Computed values

Calculations on Nb2W2S5TeSe2 in No. 6 with LDA (remark: doubtful: it includes the strain energy of another functional's geometry) yield an enthalpy of mixing ΔH_mix from the Pm end members Nb2W2S5Se3 and Nb2W2S5Te3 of -8.621 meV per atom.